[r2SCAN meta-GGA] Y5Si2Se2 [Cmce]: volume = 23.5 Å³ per atom
[r2SCAN meta-GGA] tetragonal Sc₂ZrGaC [No. 123]: volume = 17.9 Å³ per atom
[r2SCAN+rVV10] rhombohedral As₁₀Te₃ [No. 166]: volume = 24.1 Å³ per atom
[r2SCAN meta-GGA] tetragonal Ca₂NiAgN [No. 123]: volume = 18.1 Å³ per atom
[r2SCAN meta-GGA] CsUPuO6 [Imma]: volume = 19.3 Å³ per atom
[r2SCAN meta-GGA] orthorhombic Ti₂Ir₅Si [No. 55]: volume = 14.0 Å³ per atom
[r2SCAN meta-GGA] monoclinic ScAg₈Zn₂ [No. 12]: volume = 16.9 Å³ per atom
[r2SCAN meta-GGA] trigonal TlGeIrO₆ [No. 163]: volume = 11.8 Å³ per atom
[r2SCAN meta-GGA] orthorhombic WRu₃ [No. 25]: volume = 14.1 Å³ per atom
[r2SCAN meta-GGA] Cs2RbZnF6 [Fm-3m]: volume = 19.2 Å³ per atom
[r2SCAN meta-GGA] Sr3AuIn [C2/m]: volume = 36.8 Å³ per atom
[r2SCAN meta-GGA] tetragonal Hf₅Mn₄Rh [No. 123]: volume = 16.6 Å³ per atom